Computed values

formula; space group; system; method; remark; result
barium iridium oxide Ba4IrO6; R-3c, No. 167; -; HSE06 hybrid DFT; -; "calculated widest band gap in the vicinity of the Fermi level 1.459 eV; largest single-site spin moment (m_max) 0.692 μB"
intermetallic AgZn4 (0 0 1); Immm, No. 71; 13.6 Å thin film; MGGAC; -; electron work function 4.18 eV
LaAuInGa2; -; (100) film, about 9 Å thick ({100} on the underlying tetragonal axes); DFT (PBEsol); -; electron work function 4.03 eV
Ga3BNP3; Cm; -; MACE-MPA-0 (machine-learned potential); -; "Voigt–Reuss–Hill shear modulus 39.78 GPa; Hill-averaged Young's modulus 102.2 GPa; νH 0.284; Vickers hardness (empirical model) 6.007 GPa; aggregate compressional wave velocity VP 5.566 km/s; shear sound speed (polycrystalline) 3.056 km/s"
BaSn3; -; (0001) film, about 8 Å thick, with Ga for the outermost Sn; DFT (PBEsol); -; "mean distance to the closest neighbouring atom 2.938 Å; thickness d from the bottommost to the topmost atom 5.390 Å; nearest-neighbor distance between a substituted site and the rest of the film 2.875 Å"
ordered Cs0.25Li0.75Ta0.5Nb0.5S3; C2/m, No. 12; -; PBE0; doubtful: it includes the strain energy of another functional's geometry; ΔH_mix relative to CsLi3Ta4S12 (Im-3) and CsLi3Nb4S12 (Im-3) -0.270 meV atom⁻¹
Ta5As2P3; P-6m2; Ge substituting for As, 1 in 6; r2SCAN meta-GGA; -; density of states within about 0.4 eV of the Fermi energy 0.278 states/eV per atom
BaSrNH; Cm, No. 8; -; LDA (VWN); -; calculated bandgap energy 1.76 eV
ordered In0.4Al0.6P0.6Sb0.4 (11-20); R3m, No. 160; 6.2 Å thin film; DFT (PBEsol); -; calculated Eg (direct) 0.152 eV
CaRh2GeP; I4mm; neutral Ca vacancy, 25-atom cell, from the pure elements; HSE06 hybrid DFT; doubtful: it includes the strain energy of another functional's geometry; E_form 2.84 eV
Mn3Se4Te2; P3m1, No. 156; -; r2SCAN+rVV10; -; "density of states within about 0.4 eV of the Fermi energy 0.355 states/eV per atom; spin polarization near EF 70.38 %; largest single-site spin moment (m_max) 3.574 μB"
scandium vanadium oxide ScVO3; R-3, No. 148; (10-11) surface, 8.5 Å thin film; AM05; -; electron work function 2.59 eV
Hf5MoRu4; P4/mmm; -; r2SCAN+D3(BJ)-ATM; doubtful: it includes the strain energy of another functional's geometry; ΔEf -0.69 eV/atom
BaMgSeSO8; R3, No. 146; -; DFT (PBEsol); -; CBM effective mass 0.72 m_e
ordered Ta1.25Nb0.75MnIn; I4mm, No. 107; -; GAM; -; calculated bandgap energy 0.00 eV
kotulskite (PdTe); P63/mmc; neutral Pd interstitial, 32-atom cell, Te-rich; SCAN; doubtful: it includes the strain energy of another functional's geometry; E_form 1.26 eV
Nb2CuCS2; P3m1; Sn substituting for Nb (3-fold site), 1 in 8; r2SCAN meta-GGA; -; energy of substitution 4.99 eV
TlHfS2Cl (0 0 1); P2_1/m, No. 11; 8.4 Å thin film; HSE06 hybrid DFT; -; calculated Eg (direct) 2.513 eV
Al2AsSb; Pmc21; -; PET-MAD-S 1.6 (machine-learned potential); without LO-TO splitting; highest optical phonon frequency at Γ 353 cm⁻¹
Ca2MnO4 (dicalcium manganate); Pbam, No. 55; (0 1 0) surface, 13.9 Å thin film; PBEsol+U; -; largest single-site spin moment (m_max) 3.198 μB
lanthanum copper sulfide LaCuS2; P3m1, No. 156; (11-20) surface, 12.1 Å thin film; r2SCAN meta-GGA; -; surface formation energy 0.53 J m⁻²
manganese tin oxide Mn4SnO8; C2/m, No. 12; -; SCAN; not the ground state; largest single-site spin moment (m_max) 3.731 μB
Cs2RbI3Br6; C2/m, No. 12; -; DFT (PBEsol); doubtful; hole effective mass (harmonic mean over directions) 1.245 m_e
Hf6Zr2C3N5; Cm, No. 8; neutral nitrogen vacancy (VN) (site 1 of 5), supercell size: 48 atoms, reference: pure elements; r2SCAN+D3(BJ); doubtful: it includes the strain energy of another functional's geometry; E_form 3.78 eV